LN-type zinc metastannate, Li_Zn center; r²SCAN with HSE06 band edges; zero-phonon energy for electron capture at a centre of charge 0 2.35 eV; reorganization energy for electron capture by the q = 0 defect 1.11 eV; avg. phonon energy (e⁻ capture at q = 0) 49 meV; HR factor S, lower limit (e⁻ capture, charge state 0) 22.5; classical ΔE_b for nonradiative electron capture at charge 0 0.35 eV; PL peak position for radiative electron capture by the 0 charge state 1.24 eV
wurtzite gallium nitride (P63mc, #186), Mo_Ga center; HSE06 hybrid DFT (remark: further charges may be stable); zero-phonon energy for electron capture at a centre of charge +2 1.89 eV; reorganization energy for electron capture by the q = +2 defect 0.62 eV; avg. phonon energy (e⁻ capture at q = +2) 87 meV; HR factor S, lower limit (e⁻ capture, charge state +2) 7.2; classical ΔE_b for nonradiative electron capture at charge +2 0.64 eV; PL peak position for radiative electron capture by the +2 charge state 1.26 eV